DFT results

3R-S2W (R3m, #160) by rev-vdW-DF2 => unit cell dimension a 3.174 Å, unit cell dimension c 18.55 Å, ρ 7.635 g/cm^3, mean nearest-neighbour (NN) spacing 2.417 Å, average spacing between neighboring layers 6.182 Å; vs expt.: a = 3.16, c = 18.45 Å (3R), density 7.73 g/cm³ (3R)
Bi2SbSe3 (P-3m1), Pb substituting for Sb, 1 in 4 by PET-MAD-S 1.6 (machine-learned potential) => energy of substitution -1.19 eV